| formula | space group | theory | remark | result |
|---|---|---|---|---|
| lithium indium diphosphate | P21 | r2SCAN meta-GGA | signs depend on the cell's orientation | second-order nonlinear coefficient d22 -0.22 pm/V; second-order nonlinear coefficient d14 0.17 pm/V; second-order nonlinear coefficient d16 0.03 pm/V; second-order nonlinear coefficient d23 0.03 pm/V |
| MgTiIrGa | F-43m | r2SCAN meta-GGA | signs depend on the cell's orientation | second-order nonlinear coefficient d14 22.9 pm/V |
| weberite-type Sm3TaO7 | C2221 | r2SCAN meta-GGA | signs depend on the cell's orientation | second-order nonlinear coefficient d14 -0.16 pm/V |
| In7RhGeO8 | F-43m | r2SCAN meta-GGA | signs depend on the cell's orientation | second-order nonlinear coefficient d14 42.7 pm/V |
| CdGa4As4S | R3m | r2SCAN meta-GGA | signs depend on the cell's orientation | second-order nonlinear coefficient d33 98.0 pm/V; second-order nonlinear coefficient d22 -85.3 pm/V; second-order nonlinear coefficient d31 -54.6 pm/V |
| Ca4Zn3F14 | P-62m | r2SCAN meta-GGA | signs depend on the cell's orientation | second-order nonlinear coefficient d11 0.18 pm/V |
| lithium thiophosphate | Pmn21 | r2SCAN meta-GGA | signs depend on the cell's orientation | second-order nonlinear coefficient d33 -5.86 pm/V; second-order nonlinear coefficient d32 4.28 pm/V; second-order nonlinear coefficient d31 3.64 pm/V |
| ZnAl2Te2Se2 | P1 | r2SCAN meta-GGA | signs depend on the cell's orientation | second-order nonlinear coefficient d12 -2.57 pm/V; second-order nonlinear coefficient d13 2.41 pm/V; second-order nonlinear coefficient d33 -1.53 pm/V; second-order nonlinear coefficient d16 0.28 pm/V |
| shortite Na2Ca2(CO3)3 | - | r2SCAN meta-GGA | signs depend on the cell's orientation | second-order nonlinear coefficient d33 -1.21 pm/V; second-order nonlinear coefficient d31 0.94 pm/V; second-order nonlinear coefficient d32 0.34 pm/V |
| CaAgScF6 | P42nm | r2SCAN meta-GGA | signs depend on the cell's orientation | second-order nonlinear coefficient d31 -0.42 pm/V; second-order nonlinear coefficient d33 -0.22 pm/V |
| 4H-zinc sulfide | - | r2SCAN meta-GGA | signs depend on the cell's orientation | second-order nonlinear coefficient d33 11.4 pm/V; second-order nonlinear coefficient d31 -4.97 pm/V |
| Cu3NbSe3S | R3m | r2SCAN meta-GGA | signs depend on the cell's orientation | second-order nonlinear coefficient d33 -11.7 pm/V; second-order nonlinear coefficient d22 10.7 pm/V; second-order nonlinear coefficient d31 4.14 pm/V |
| BaBeSiO4 | Cm | r2SCAN meta-GGA | signs depend on the cell's orientation | second-order nonlinear coefficient d11 1.74 pm/V; second-order nonlinear coefficient d33 1.32 pm/V; second-order nonlinear coefficient d13 -1.26 pm/V; second-order nonlinear coefficient d32 -0.75 pm/V; second-order nonlinear coefficient d31 -0.50 pm/V; second-order nonlinear coefficient d12 -0.23 pm/V |
| In2TeS5 | P1 | r2SCAN meta-GGA | signs depend on the cell's orientation | second-order nonlinear coefficient d13 -14.8 pm/V; second-order nonlinear coefficient d33 11.5 pm/V; second-order nonlinear coefficient d31 -10.9 pm/V; second-order nonlinear coefficient d32 -9.68 pm/V; second-order nonlinear coefficient d11 -8.87 pm/V; second-order nonlinear coefficient d12 -6.26 pm/V |
| CaMg2Al2N4 | Cm | r2SCAN meta-GGA | signs depend on the cell's orientation | second-order nonlinear coefficient d33 6.99 pm/V; second-order nonlinear coefficient d32 -4.79 pm/V; second-order nonlinear coefficient d31 3.48 pm/V; second-order nonlinear coefficient d13 -0.93 pm/V; second-order nonlinear coefficient d11 -0.44 pm/V; second-order nonlinear coefficient d12 0.37 pm/V |
| CuMg2GaSe4 | I-42m | r2SCAN meta-GGA | signs depend on the cell's orientation | second-order nonlinear coefficient d14 -4.44 pm/V |